{"compound": "InBi (indium bismuthide)", "space_group": "F-43m", "method": "r2SCAN with spin-orbit coupling", "E_inv (r2SCAN, negative for inverted bands) [eV]": -2.12}
{"compound": "AlGeTe3", "space_group": "R-3", "method": "r2SCAN with spin-orbit coupling", "E_inv (r2SCAN, negative for inverted bands) [eV]": 1.33}
{"compound": "In2GeTe", "space_group": "I-42d", "method": "r2SCAN with spin-orbit coupling", "E_inv (r2SCAN, negative for inverted bands) [eV]": 0.17}
{"compound": "Al2SnTe", "space_group": "I-42d", "method": "r2SCAN with spin-orbit coupling", "E_inv (r2SCAN, negative for inverted bands) [eV]": 1.28}
{"compound": "Ga4Sb3As", "space_group": "I-42m", "method": "r2SCAN with spin-orbit coupling", "E_inv (r2SCAN, negative for inverted bands) [eV]": 0.34}
{"compound": "rock-salt scandium arsenide", "method": "r2SCAN with spin-orbit coupling", "E_inv (r2SCAN, negative for inverted bands) [eV]": 0.26}
{"compound": "Sb2SiTe4", "space_group": "R-3m", "method": "r2SCAN with spin-orbit coupling", "E_inv (r2SCAN, negative for inverted bands) [eV]": -0.33}
{"compound": "rhombohedral antimony(III) telluride", "method": "r2SCAN with spin-orbit coupling", "E_inv (r2SCAN, negative for inverted bands) [eV]": -0.05}